Calculated properties

Li6NI2Br (No. 87); r²SCAN; density of states effective mass for electrons: 0.33 m_0; effective density of states for electrons at T = 300 K: 4.8e+18 per cm³; energy distance from the lowest conduction band to the next: 0.61 eV; hole effective mass: 7.7 m_0; valence-band density-of-states effective mass: 8.9 m_0; effective density of states at the valence band edge at 300 K: 6.6e+20 per cm³
Hf2Ni2GaBi intermetallic (No. 122); r²SCAN; density of states effective mass for electrons: 0.83 m_0; effective density of states for electrons at T = 300 K: 1.9e+19 per cm³; energy distance from the lowest conduction band to the next: 0.00 eV; hole effective mass: 0.76 m_0; valence-band density-of-states effective mass: 2.4 m_0; effective density of states at the valence band edge at 300 K: 9.4e+19 per cm³
potassium gold selenide (KAuSe) (No. 63); r²SCAN+rVV10; density of states effective mass for electrons: 0.87 m_0; effective density of states for electrons at T = 300 K: 2e+19 per cm³; energy distance from the lowest conduction band to the next: 0.07 eV; hole effective mass: 0.90 m_0; valence-band density-of-states effective mass: 1.0 m_0; effective density of states at the valence band edge at 300 K: 2.5e+19 per cm³
cesium lead gallium fluoride (CsPb2GaF8) (No. 2); r²SCAN; density of states effective mass for electrons: 0.76 m_0; effective density of states for electrons at T = 300 K: 1.7e+19 per cm³; energy distance from the lowest conduction band to the next: 1.02 eV; hole effective mass: 4.4 m_0; valence-band density-of-states effective mass: 7.3 m_0; effective density of states at the valence band edge at 300 K: 4.9e+20 per cm³